Computed values

a-SiO$_{2}$ surface, OH coverage 4.1 nm⁻², etch step (*O)3SiF + HF(g) + NH3(g) → (*O)2SiF2 + *OH + NH3(g) (HF breaking the Si-O back bond, with NH3 as the proton's relay), 1.45 nm² cell, Si site starting with one 1.59 Å bond to F and 1.60, 1.63 and 1.63 Å bonds to O by r2SCAN+rVV10 (remark: one patch of a glass that a learned potential made; one site of one small amorphous model; the reference surface relaxed to a lower form; the surface is metastable, as it has a lower form) -> zero-point correction to the activation barrier from the adsorbed state -0.05 eV, ZPE(TS) − ZPE(separated reactants) 0.16 eV, zero-point energy correction to the reaction energy, from separated reactants to separated products 0.09 eV
Ge(100)-(2×1):H, one H per surface dimer atom, reaction Ge-H* + ZrCp(NMe2)3 → Ge-Zr(C5H5)(NMe2)2* + HNMe2 (ligand exchange on a hydrogen-ended surface), 1.28 nm² slab cell by r2SCAN+rVV10 -> zero-point energy correction to the activation energy from the adsorbed state -0.04 eV, zero-point correction to E$_{TS}$, with the separated reactants as the zero of energy -0.02 eV, change in the pre-reaction adsorption energy on including ZPE 0.02 eV, zero-point energy correction to the reaction energy from the separated reactants to the separated products 0.12 eV
β-Si$_{3}$N$_{4}$(0001) with surface group densities of 6.0 nm⁻² for NH$_{2}$ and 6.0 nm⁻² for NH, etch step (*N)SiF3 + CHF3(g) → *N(CHF2) + SiF4(g) (CHF3 breaking the last Si-N back bond; once the site has reacted with 2 HF), periodic slab with a lateral area of 1.50 nm² by r2SCAN+rVV10 -> ZPE correction to the activation energy from the adsorbed state -0.07 eV, ZPE correction to E$_{TS}$ (referenced to the separated reactants) -0.06 eV, ZPE(adsorbed reactant state) − ZPE(separated reactants) 0.02 eV, zero-point energy correction to the reaction energy from separated reactants to separated products 0.00 eV